DFT results

- single H$_2$ molecule on a pristine free-standing 1H-MoS$_2$ monolayer: r2SCAN+rVV10 (remark: r2SCAN+rVV10 missed its lab check on the few such cases measured; assumes that the spin changes freely; the gas bonds to the opening on its way, and may stay there; the molecule splits and forms again on the way) barrier to pass through the sheet from its physisorption well 4.35 eV
- diamond cubic Si (Fd-3m), Bi on Si's site next to interstitial Si, net spin 1 μB at charge +2 and 0 μB at charge +1, in a metastable form at charge +2: hybrid DFT (HSE06) (remark: one charge is never the lowest (negative U); the pair isn't bound at some charges; such values missed their lab check) relaxation energy (charge +2, from the geometry of charge +1) 0.28 eV, relaxation energy (charge +1, from the geometry of charge +2) 0.50 eV
- amorphous oxide with a metal composition of In:Ga:Zn = 5:1:6, O atom (bonded to 1 In, 1 Ga and 2 Zn; to 1 In and 3 Zn without the defect; 3.45 Å from the defect) at an O vacancy holding two H (charge 0; as two H on metals; the missing O was bonded to 4 Zn; nearest metals Zn at 1.9 Å, Zn at 1.9 Å, Zn at 1.9 Å, Zn at 2.2 Å and Ga at 3.5 Å): DFT (r2SCAN) (remark: such values missed their lab check; a learned potential made the glass) quadrupole coupling C_Q of ¹⁷O 2.46 MHz, field-gradient asymmetry η 0.63
- La$_2$O$_3$(0001) (hexagonal phase, clean surface), C atom (bonded to H and 2 C; one of 3 alike) of intact adsorbed aniline, surface concentration Γ = 0.83 nm⁻²: r2SCAN on r2SCAN+rVV10 geometries (remark: a little less sure, as it converged slowly) Bader charge of C (with the core hole, counting its charge) -1.25 e, adsorbate's gain of Bader electrons with the core hole (which overstates the charge transfer) 0.14
- uncovered (110) face of molybdenum, band of the bend of CH bonded to two C and Mo (mixed with the bend of CH bonded to two C and two Mo; the 2nd highest in wavenumber of 6 such; one mode per cell) at the reacting site after the step aniline → NHPh* + H* (aniline dissociates at a bond to H), lateral cell size 1.1 nm²: r2SCAN+rVV10 (remark: such values missed their lab check in r2SCAN+rVV10; the product may have lower forms) harmonic wavenumber 1263 cm-1, harmonic wavenumber with D in place of H 993 cm-1
- Pb-doped Si$_3$Ge (P-4m2, 1.5×10²¹ cm⁻³, 12.5% of Ge sites substituted), ordered alloy phase, periodic dopants in the neutral charge state, undoped r2SCAN lattice vectors, spin-orbit effects omitted: HSE06 on r2SCAN geometries (remark: not checked against measurements) energy of the conduction valley at 0.33 of the way from Γ to Z relative to the band edge (undoped host) 0.180 eV, change on doping in the energy of the conduction valley at 0.33 of the way from Γ to Z relative to the band edge 0.101 eV
- GaSb (F-43m) with Si on 3.12% of the Sb sites (5.5×10²⁰ cm⁻³), periodic array of neutral dopants, at the undoped r2SCAN+rVV10 lattice: DFT (r2SCAN) (remark: not checked against measurements) change from spin-orbit coupling in the Fermi level's depth in the band (undoped host with as many holes in rigid bands) 0.173 eV
- amorphous In-Ga-O with In:Ga = 3:1, O atom (bonded to 3 In at 2.08 to 2.12 Å), melt-quench model no. 5, without defects: DFT (r2SCAN) (remark: such values missed their lab check; a learned potential made the glass) quadrupole coupling C_Q of ¹⁷O 4.00 MHz, field-gradient asymmetry η 0.06
- amorphous In-Ga oxide (In:Ga = 2:1), H on metal at an O vacancy holding one H (charge +1): HSE06 on r2SCAN geometries (remark: such values missed their lab check, which had only other elements; a learned potential made the glass; some sites aren't minima in HSE06; some sites include a lasting rearrangement of the glass) size of the quadrupole coupling C_Q of ²H (mean over 24 sites) 0.054 MHz, size of the quadrupole coupling C_Q of ²H (lowest of 24 sites) 0.030 MHz, size of the quadrupole coupling C_Q of ²H (highest of 24 sites) 0.080 MHz, scatter (1σ) of the size of the quadrupole coupling C_Q of ²H (over 24 sites) 0.016 MHz, size of the quadrupole coupling C_Q of ²H (mean over the 5 sites where it's bonded to 2 In) 0.051 MHz, size of the quadrupole coupling C_Q of ²H (mean over the 4 sites where it's bonded to 2 In and 1 Ga) 0.048 MHz
- hydroxylated monoclinic ZrO2(-111), with 4.5 bridging OH per nm², N atom (in C6H17HfN2O; bonded to 2 C and Hf, and to Zr of the surface) of the adsorbed product of the step O-Hf(NEtMe)3* + H2O → O-Hf(NEtMe)2(OH)* + HNEtMe (earlier: Hf(NEtMe)4 binds at O-H and loses NEtMe as HNEtMe), coverage 0.75 per nm²: r2SCAN ΔSCF on r2SCAN+rVV10 geometries (remark: not checked against measurements; the product may have lower forms) core-level N 1s binding-energy shift (relative to N bonded to 2 C and Hf in gaseous Hf(NEtMe)4) -0.25 eV, initial-state part of the N 1s shift (relative to N bonded to 2 C and Hf in gaseous Hf(NEtMe)4) 0.74 eV, final-state (screening) part of the N 1s shift (relative to N bonded to 2 C and Hf in gaseous Hf(NEtMe)4) -0.99 eV
- O/Ru(0001) at θ = 1/4 ML, hcp hollow sites, (2×2), band of the Ru-O stretch of O bonded to C and three Ru (2 modes per cell) at the reacting site after the step MeOH → OMe* + H* (MeOH dissociates at a bond to H), lateral cell size 1.0 nm²: r2SCAN+rVV10 (remark: not checked against measurements; the product may have lower forms) infrared intensity (per cell, field normal to the surface) 1.3 km/mol
- ordered Ga$_{0.875}$Al$_{0.125}$As (F$\bar{4}$3m, no. 216), Fe interstitial defect, chemically ordered alloy: r2SCAN with HSE06 band edges (remark: a lower state may be missing; spin-orbit coupling matters here, and is left out; less sure for a partly filled d or f shell; a charge may not be stable) transition level above valence band (+2/+1) 0.12 eV, transition level below conduction band (+2/+1) 1.37 eV